DFT results

compound; symmetry; system; theory; remark; result
Si5C3Ge2; #119; (001) biaxial strain, ε = +3%; r2SCAN meta-GGA; -; perpendicular strain ε⊥ along the (001) normal -2.471 %
ordered Sc0.25Al0.75BN2; #6; -; GGA-PBEsol; -; electron band mass 1.22 m₀
TaVN2; #123; at 2.5 GPa; GGA-PBE; -; mean atomic volume 9.9 Å³/atom
ordered LiTa0.5Nb0.5O3; #146; -; GGA-PBE; doubtful; electron band mass 1.25 m₀